First-principles data

orthorhombic CaPd3Sn [#63] was studied in DFT-r2SCAN, where its DOS at the Fermi level (SOC included) equals 0.46 per eV per atom.